Computed values

Q: What does DFT-PBEsol give for Hf3Ti3Ge2Si (10-10) (space group P-62m, No. 189) (18.1 Å thin film)?
A: The near-Fermi-level density of states (DOS, window half-width ≈ 0.2 eV) is 0.750 states/eV per atom.

Task: estimate the DFT-r2SCAN result for YbGdCu4 (space group I-4m2) (remark: doubtful: the reference from which the result counts may be unsound).
Answer: ΔE_mix vs. Fd-3m YbCu2 and Fd-3m GdCu2 -2.319 meV/atom

Q: What does TASK give for Sc4RhNi2 (space group R-3m)?
A: The near-Fermi-level density of states (DOS, window half-width ≈ 0.2 eV) is 0.463 states/eV per atom.

Task: estimate the DFT-PBEsol result for a neutral Zn-on-Mg antisite in Ca2Mg3Zn (space group R-3m) (24-atom cell).
Answer: near-Fermi-level density of states (DOS, window half-width ≈ 0.4 eV) 0.650 states/eV per atom